First-principles data

compound	space group	case	functional	remark	result	measured
ordered Mg0.75Zn0.25Se	Pmn21, #31	temperature: 300	r2SCAN	-	LTC in the direction of easiest heat flow at 300 K from the phonon Boltzmann equation at the r2SCAN level 12.43 W m⁻¹ K⁻¹; average lattice thermal conductivity κL at 300 K without isotope scattering (Boltzmann transport equation, r2SCAN) 12.94 W m⁻¹ K⁻¹; proportion of the scattering of heat-conducting phonons due to four-phonon processes at 300 K with the r²SCAN meta-GGA 15.3 %; cutoff MFP giving half of the total lattice thermal conductivity at 300 K by the BTE with the r2SCAN meta-GGA 120.9 nm; κL along a at 300 K (BTE, r2SCAN) 12.14 W m⁻¹ K⁻¹; r2SCAN lattice thermal conductivity κL in the b direction at 300 K from the phonon Boltzmann equation 12.17 W m⁻¹ K⁻¹	-
ilmenite NaSbO3	R-3	-	r2SCAN	-	LTC in the direction of easiest heat flow at 300 K from the phonon Boltzmann equation at the r2SCAN level 11.90 W m⁻¹ K⁻¹	-
Be5Te3Se2	C2	temperature: 300	r2SCAN	-	LTC in the direction of easiest heat flow at 300 K from the phonon Boltzmann equation at the r2SCAN level 37.69 W m⁻¹ K⁻¹; average lattice thermal conductivity κL at 300 K without isotope scattering (Boltzmann transport equation, r2SCAN) 50.14 W m⁻¹ K⁻¹; Γ_4ph/Γ_total of heat-carrying phonons at 300 K (r2SCAN, BTE) 5.4 %; cutoff MFP giving half of the total lattice thermal conductivity at 300 K by the BTE with the r2SCAN meta-GGA 187.8 nm; κL along a at 300 K (BTE, r2SCAN) 34.76 W m⁻¹ K⁻¹; r2SCAN lattice thermal conductivity κL in the b direction at 300 K from the phonon Boltzmann equation 33.80 W m⁻¹ K⁻¹	-
ordered Hg0.2Cd0.8S	R3m, #160	-	r2SCAN	-	LTC in the direction of easiest heat flow at 300 K from the phonon Boltzmann equation at the r2SCAN level 3.24 W m⁻¹ K⁻¹	-
Y3AlO6	Cmc21, #36	-	r2SCAN	-	LTC in the direction of easiest heat flow at 300 K from the phonon Boltzmann equation at the r2SCAN level 6.57 W m⁻¹ K⁻¹	-
ZrSi2O6	C2/c, #15	-	r2SCAN	-	LTC in the direction of easiest heat flow at 300 K from the phonon Boltzmann equation at the r2SCAN level 11.96 W m⁻¹ K⁻¹	-
ordered Mg0.75Zn0.25O	Pm-3m, #221	-	r2SCAN	-	LTC in the direction of easiest heat flow at 300 K from the phonon Boltzmann equation at the r2SCAN level 23.15 W m⁻¹ K⁻¹	-
ordered Cd0.2Zn0.8Te	I-4, #82	temperature: 300	r2SCAN+rVV10	-	LTC in the direction of easiest heat flow at 300 K from the phonon Boltzmann equation at the r2SCAN level 8.33 W m⁻¹ K⁻¹; average lattice thermal conductivity κL at 300 K without isotope scattering (Boltzmann transport equation, r2SCAN) 8.30 W m⁻¹ K⁻¹; Γ_4ph/Γ_total of heat-carrying phonons at 300 K (r2SCAN, BTE) 17.9 %; cutoff MFP giving half of the total lattice thermal conductivity at 300 K by the BTE with the r2SCAN meta-GGA 248.9 nm; κL along a at 300 K (BTE, r2SCAN) 8.33 W m⁻¹ K⁻¹; r2SCAN lattice thermal conductivity κL in the b direction at 300 K from the phonon Boltzmann equation 8.33 W m⁻¹ K⁻¹	-
AgIn2SbTe2	I-4m2, #119	-	r2SCAN+rVV10	-	LTC in the direction of easiest heat flow at 300 K from the phonon Boltzmann equation at the r2SCAN level 2.50 W m⁻¹ K⁻¹	-
strontium vanadate chlorapatite (Sr5V3O12Cl)	-	-	r2SCAN	-	LTC in the direction of easiest heat flow at 300 K from the phonon Boltzmann equation at the r2SCAN level 1.15 W m⁻¹ K⁻¹	-
Mg5CdS6	C2/m, #12	-	r2SCAN	-	LTC in the direction of easiest heat flow at 300 K from the phonon Boltzmann equation at the r2SCAN level 4.84 W m⁻¹ K⁻¹	-
Nb2O5	Pmmn	-	r2SCAN	-	LTC in the direction of easiest heat flow at 300 K from the phonon Boltzmann equation at the r2SCAN level 10.72 W m⁻¹ K⁻¹	-
SrCaSi	Pnma	-	r2SCAN	-	LTC in the direction of easiest heat flow at 300 K from the phonon Boltzmann equation at the r2SCAN level 2.58 W m⁻¹ K⁻¹	-
beta-LiGaO2	-	-	r2SCAN	-	LTC in the direction of easiest heat flow at 300 K from the phonon Boltzmann equation at the r2SCAN level 23.31 W m⁻¹ K⁻¹	-
NaTa3O8	Ibam, #72	-	r2SCAN	-	LTC in the direction of easiest heat flow at 300 K from the phonon Boltzmann equation at the r2SCAN level 4.04 W m⁻¹ K⁻¹	-
In2SbP	I-42d	-	r2SCAN+rVV10	-	LTC in the direction of easiest heat flow at 300 K from the phonon Boltzmann equation at the r2SCAN level 13.57 W m⁻¹ K⁻¹	-
RbMoSbO6	Ima2, #46	-	r2SCAN	-	LTC in the direction of easiest heat flow at 300 K from the phonon Boltzmann equation at the r2SCAN level 2.37 W m⁻¹ K⁻¹	-
SrMg3GeN4	I41/a, #88	-	r2SCAN	-	LTC in the direction of easiest heat flow at 300 K from the phonon Boltzmann equation at the r2SCAN level 3.78 W m⁻¹ K⁻¹	-
Cu2ZnSiTe2S2	P1, #1	temperature: 300	r2SCAN+rVV10	-	LTC in the direction of easiest heat flow at 300 K from the phonon Boltzmann equation at the r2SCAN level 6.53 W m⁻¹ K⁻¹; average lattice thermal conductivity κL at 300 K without isotope scattering (Boltzmann transport equation, r2SCAN) 6.23 W m⁻¹ K⁻¹; Γ_4ph/Γ_total of heat-carrying phonons at 300 K (r2SCAN, BTE) 11.1 %; cutoff MFP giving half of the total lattice thermal conductivity at 300 K by the BTE with the r2SCAN meta-GGA 137.2 nm; κL along a at 300 K (BTE, r2SCAN) 6.46 W m⁻¹ K⁻¹; r2SCAN lattice thermal conductivity κL in the b direction at 300 K from the phonon Boltzmann equation 6.27 W m⁻¹ K⁻¹	-
zinc-blende CdS	-	-	r2SCAN+rVV10	-	LTC in the direction of easiest heat flow at 300 K from the phonon Boltzmann equation at the r2SCAN level 12.69 W m⁻¹ K⁻¹	-
MnIrO4	Cmmm, #65	temperature: 300	r2SCAN	without scattering by electrons or spins; metallic, and in good metals electrons carry most of the heat; the lattice part leaves out scattering by electrons, so may be too high	LTC in the direction of easiest heat flow at 300 K from the phonon Boltzmann equation at the r2SCAN level 56.90 W m⁻¹ K⁻¹; average lattice thermal conductivity κL at 300 K without isotope scattering (Boltzmann transport equation, r2SCAN) 39.16 W m⁻¹ K⁻¹; κL along a at 300 K (BTE, r2SCAN) 31.80 W m⁻¹ K⁻¹; r2SCAN lattice thermal conductivity κL in the b direction at 300 K from the phonon Boltzmann equation 27.94 W m⁻¹ K⁻¹; c-axis κ_lat at 300 K from first-principles Boltzmann transport (r²SCAN) 56.90 W m⁻¹ K⁻¹	-
RbScPo2	R-3m	-	r2SCAN	-	LTC in the direction of easiest heat flow at 300 K from the phonon Boltzmann equation at the r2SCAN level 2.36 W m⁻¹ K⁻¹	-
ZnWN2	P63/mmc	-	r2SCAN	-	LTC in the direction of easiest heat flow at 300 K from the phonon Boltzmann equation at the r2SCAN level 22.28 W m⁻¹ K⁻¹; increase in κL from natural abundance to isotopically pure at 300 K in r2SCAN 6.3 %	-
YAgO2	P63/mmc	-	r2SCAN	-	LTC in the direction of easiest heat flow at 300 K from the phonon Boltzmann equation at the r2SCAN level 26.52 W m⁻¹ K⁻¹	-
SrAlGeF	P3m1, #156	temperature: 300	r2SCAN	-	LTC in the direction of easiest heat flow at 300 K from the phonon Boltzmann equation at the r2SCAN level 4.83 W m⁻¹ K⁻¹; average lattice thermal conductivity κL at 300 K without isotope scattering (Boltzmann transport equation, r2SCAN) 4.64 W m⁻¹ K⁻¹; Γ_4ph/Γ_total of heat-carrying phonons at 300 K (r2SCAN, BTE) 10.7 %; cutoff MFP giving half of the total lattice thermal conductivity at 300 K by the BTE with the r2SCAN meta-GGA 33.0 nm; κL along a at 300 K (BTE, r2SCAN) 4.83 W m⁻¹ K⁻¹; r2SCAN lattice thermal conductivity κL in the b direction at 300 K from the phonon Boltzmann equation 4.83 W m⁻¹ K⁻¹	-
ordered CdTe0.5Se0.25S0.25	I-42m, #121	-	r2SCAN+rVV10	-	LTC in the direction of easiest heat flow at 300 K from the phonon Boltzmann equation at the r2SCAN level 3.49 W m⁻¹ K⁻¹	-
rhombohedral Al4C3	R-3m	-	r2SCAN	-	LTC in the direction of easiest heat flow at 300 K from the phonon Boltzmann equation at the r2SCAN level 28.53 W m⁻¹ K⁻¹	-
ZnGaPS	R3m, #160	temperature: 300	r2SCAN+rVV10	-	LTC in the direction of easiest heat flow at 300 K from the phonon Boltzmann equation at the r2SCAN level 36.05 W m⁻¹ K⁻¹; average lattice thermal conductivity κL at 300 K without isotope scattering (Boltzmann transport equation, r2SCAN) 36.05 W m⁻¹ K⁻¹; Γ_4ph/Γ_total of heat-carrying phonons at 300 K (r2SCAN, BTE) 11.5 %; cutoff MFP giving half of the total lattice thermal conductivity at 300 K by the BTE with the r2SCAN meta-GGA 465.4 nm; κL along a at 300 K (BTE, r2SCAN) 33.46 W m⁻¹ K⁻¹; r2SCAN lattice thermal conductivity κL in the b direction at 300 K from the phonon Boltzmann equation 33.46 W m⁻¹ K⁻¹	-
alpha-Ge3N4	-	-	r2SCAN	-	LTC in the direction of easiest heat flow at 300 K from the phonon Boltzmann equation at the r2SCAN level 59.02 W m⁻¹ K⁻¹	-
BaSrMgP2	Cmc21, #36	-	r2SCAN+rVV10	-	LTC in the direction of easiest heat flow at 300 K from the phonon Boltzmann equation at the r2SCAN level 3.92 W m⁻¹ K⁻¹	-
chalcopyrite CuGaTe2	I-42d	temperature: 300	r2SCAN	-	LTC in the direction of easiest heat flow at 300 K from the phonon Boltzmann equation at the r2SCAN level 11.77 W m⁻¹ K⁻¹; average lattice thermal conductivity κL at 300 K without isotope scattering (Boltzmann transport equation, r2SCAN) 12.02 W m⁻¹ K⁻¹; Γ_4ph/Γ_total of heat-carrying phonons at 300 K (r2SCAN, BTE) 15.0 %; cutoff MFP giving half of the total lattice thermal conductivity at 300 K by the BTE with the r2SCAN meta-GGA 174.5 nm; κL along a at 300 K (BTE, r2SCAN) 11.77 W m⁻¹ K⁻¹; r2SCAN lattice thermal conductivity κL in the b direction at 300 K from the phonon Boltzmann equation 11.77 W m⁻¹ K⁻¹	thermal conductivity = 0.064 W/(cm K) (chalcopyrite)
Cs2Cu2TiSe4	P42/mcm, #132	-	r2SCAN	-	LTC in the direction of easiest heat flow at 300 K from the phonon Boltzmann equation at the r2SCAN level 1.62 W m⁻¹ K⁻¹	-